First-principles data

polar dissociation of an isolated CF2ClI molecule to CFClI⁺ and F⁻ by electron impact / CCSD(T)//ωB97X-D3(BJ) (remark: not checked against measurements) / thermochemical threshold energy at 0 K: 9.33 eV
diamond cubic Si (Fd-3m), Pt on Si's site next to interstitial H, charge 0, spin 1/2, about Cs symmetry, nucleus: H with 1 Pt at 1.62 Å, part of the defect, 1.62 Å from the atom with the most spin / r²SCAN on HSE06 geometries / isotropic ¹H hyperfine coupling a: -10.2 MHz / axial ¹H hyperfine coupling b (A∥ = a + 2b): -1.81 MHz / net spin on the atom (in its Voronoi cell): 0.012 electrons
bare W(110) surface, reaction WCl5 → WCl4* + Cl* at a full inhibitor layer of bis(dimethylamino)dimethylsilane (bound by SiMe2(NMe2)2 → SiC4H12N* + C2H6N*; 1.3 per nm²), less one molecule per cell,, 1.48 nm² cell / rev-vdW-DF2//r²SCAN+rVV10 (remark: not checked against measurements; from a constrained structure, not a true saddle) / transition-state energy (relative to the separated reactants): -5.93 eV
rs-AlN with 25 cation% Ca and 25 cation% Zr, stress-free, one quasi-random Al24Ca12Zr12N48 cell / r²SCAN+rVV10 / effective coordination number of Al: 4.6 / mean bond length of Al: 2.016 Å / effective coordination number of Zr: 5.7 / mean bond length of Zr: 2.206 Å / effective coordination number of Ca: 5.6 / mean bond length of Ca: 2.388 Å